Calculated properties

When an N atom (bonded to 2 C and Hf, and to In of the surface) of intact adsorbed HfCp(NMe2)3 on clean InP(110) (coverage 0.68 × 10¹⁴ cm⁻²) is calculated with r2SCAN+rVV10, the N-C bond length (min) is 1.47 angstrom, the d_max(N–C) is 1.48 angstrom, the d(N–Hf) is 2.22 angstrom, the N–In bond length to the surface is 2.30 angstrom and the vertical distance above the highest heavy atom of the adsorbate-free surface is 1.8 angstrom.